| Crystal | Space group | Case | Functional | Near-Fermi-level density of states (DOS, window half-width ≈ 0.2 eV) [states/eV per atom] |
|---|---|---|---|---|
| PtAg3 | I4/mmm | (100) face, 6.1 Å film | r2SCAN+SOC | 0.327 |
| Sc2GeS | R-3m | (10-10) face, 6.4 Å film | HISS+SOC | 0.381 |
| ScZrBi | - | (001)-oriented film, about 8 Å thick (on the ordered crystal's own axes), with Hf for the outermost Sc | HSE12s | 0.888 |
| Ta4Co5 | I4/mmm | (100) face, 12.0 Å film | r2SCAN meta-GGA | 0.918 |